DFT results

r2SCAN-D4//ωB97X-D3(BJ) gives the gas-phase dissociative electron attachment e⁻ + IrMe(CO)4 → Ir(CO)4 + CH3⁻ (remark: not checked against measurements) an Eth (thermochemical, 0 K) of 2.21 eV. B2GP-PLYP-D3(BJ)//ωB97X-D3(BJ) predicts that dissociative electron attachment to gas-phase HONO yielding H⁻ and NO2 (parent molecule: nitrous acid) (remark: not checked against measurements) has an Eth (thermochemical, 0 K) of 2.57 eV. PBE0-D3(BJ)//ωB97X-D3(BJ) predicts that the gas-phase dissociative electron attachment e⁻ + Ge(OH)(dmamp) → Ge(OH)⁻ + dmamp (dmamp: 1-dimethylamino-2-methyl-2-propoxo) (remark: not checked against measurements) has an Eth (thermochemical, 0 K) of 3.60 eV. CCSD(T)//ωB97X-D3(BJ) predicts that the NH2⁺ + AlCl2 + 2e⁻ fragmentation channel of gas-phase AlCl2(NH2) under electron impact (remark: not checked against measurements) has an Eth (thermochemical, 0 K) of 15.73 eV. ωB97M-V//ωB97X-D3(BJ) predicts that the gas-phase ion-pair formation e⁻ + TaCl4(OiPr) → TaCl4⁻ + OiPr⁺ (rearranged) + e⁻ (remark: not checked against measurements; a ground state's spin is unsure) has an Eth (thermochemical, 0 K) of 7.76 eV. PBE0-D3(BJ)//ωB97X-D3(BJ) predicts that the gas-phase dissociative electron attachment e⁻ + SnH3(NHtBu) → SnH2(NHtBu)⁻ + H (remark: not checked against measurements) has an Eth (thermochemical, 0 K) of 1.14 eV. B2GP-PLYP-D3(BJ)//ωB97X-D3(BJ) gives the gas-phase ion-pair formation e⁻ + S(OH)(OEt) → S(OH)⁻ + OEt⁺ (rearranged) + e⁻ (remark: not checked against measurements) an Eth (thermochemical, 0 K) of 7.45 eV. ωB97M-V//ωB97X-D3(BJ) predicts that the gas-phase dissociative ionization e⁻ + SnH3Ph → SnH2Ph + H⁺ + 2 e⁻ (remark: not checked against measurements) has an Eth (thermochemical, 0 K) of 16.63 eV. B2GP-PLYP-D3(BJ)//ωB97X-D3(BJ) gives dissociative electron attachment to gas-phase MoCl3Br yielding Cl⁻ and MoCl2Br (remark: not checked against measurements) an Eth (thermochemical, 0 K) of 0.02 eV. PBE0-D3(BJ)//ωB97X-D3(BJ) predicts that the gas-phase dissociative electron attachment e⁻ + AlMeF2 → AlF2⁻ + CH3 (remark: not checked against measurements) has an Eth (thermochemical, 0 K) of 1.60 eV. r2SCAN-D4//ωB97X-D3(BJ) predicts that the gas-phase dissociative ionization e⁻ + WOCl4(SMe2) → WOCl4⁺ + Me2S + 2 e⁻ (remark: not checked against measurements) has an Eth (thermochemical, 0 K) of 10.89 eV. ωB97M-V//ωB97X-D3(BJ) gives the gas-phase dissociative electron attachment e⁻ + Et2S2 → CH3CH2S⁻ + CH3CH2S (parent molecule: diethyl disulfide) (remark: not checked against measurements) an Eth (thermochemical, 0 K) of 0.90 eV. B2GP-PLYP-D3(BJ)//ωB97X-D3(BJ) gives the gas-phase ion-pair formation e⁻ + IrCp(NH3) → IrCp⁻ + NH3⁺ + e⁻ (remark: not checked against measurements) an Eth (thermochemical, 0 K) of 10.56 eV. PBE0-D3(BJ)//ωB97X-D3(BJ) predicts that the reaction GaBr3(CO)(g) + e⁻ → GaBr3⁻(g) + CO⁺(g) + e⁻ (remark: not checked against measurements) has an Eth (thermochemical, 0 K) of 12.22 eV. PBE0-D3(BJ)//ωB97X-D3(BJ) gives the gas-phase reaction e + O2CH → CO2 + H⁺ + 2e (parent molecule: the neutral radical of the formato ligand) (remark: not checked against measurements) an Eth (thermochemical, 0 K) of 13.19 eV. B2GP-PLYP-D3(BJ)//ωB97X-D3(BJ) gives the gas-phase dissociative electron attachment e⁻ + SiFI3 → SiFI2 + I⁻ (remark: not checked against measurements) an Eth (thermochemical, 0 K) of 0.06 eV. B2GP-PLYP-D3(BJ)//ωB97X-D3(BJ) gives dissociative electron ionisation of an isolated Rh(CO)(PH3) molecule into Rh(CO)⁺, neutral PH3 and 2 outgoing electrons (remark: not checked against measurements) an Eth (thermochemical, 0 K) of 9.50 eV. CCSD(T)//ωB97X-D3(BJ) predicts that dissociative electron attachment to gas-phase ZnH2 yielding H⁻ and ZnH (remark: not checked against measurements) has an Eth (thermochemical, 0 K) of 2.66 eV. B2GP-PLYP-D3(BJ)//ωB97X-D3(BJ) gives the gas-phase ion-pair formation e⁻ + AlCl(NHtBu) → Al(NHtBu)⁺ + Cl⁻ + e⁻ (remark: not checked against measurements) an Eth (thermochemical, 0 K) of 7.60 eV. PBE0-D3(BJ)//ωB97X-D3(BJ) predicts that the dissociative attachment process e + SnI3 → I + SnI2⁻ in the gas phase (remark: not checked against measurements) has an Eth (thermochemical, 0 K) of -0.76 eV. B2GP-PLYP-D3(BJ)//ωB97X-D3(BJ) predicts that dissociative electron attachment to gas-phase SiH2(NH2)2 forming NH2⁻ and SiH2(NH2) (remark: not checked against measurements) has an Eth (thermochemical, 0 K) of 3.86 eV. ωB97M-V//ωB97X-D3(BJ) gives the gas-phase dissociative ionization e⁻ + SnFCl3 → SnCl3⁺ + F + 2 e⁻ (remark: not checked against measurements) an Eth (thermochemical, 0 K) of 13.27 eV. CCSD(T)//ωB97X-D3(BJ) predicts that the gas-phase dissociative ionization e⁻ + NiO(OH) → Ni(OH) + O⁺ + 2 e⁻ (remark: not checked against measurements; spin-contaminated) has an Eth (thermochemical, 0 K) of 17.43 eV. r2SCAN-D4//ωB97X-D3(BJ) gives the gas-phase dissociative electron attachment e⁻ + InMe2(CH2Ph) → InMe(CH2Ph)⁻ + CH3 (remark: not checked against measurements) an Eth (thermochemical, 0 K) of 0.75 eV.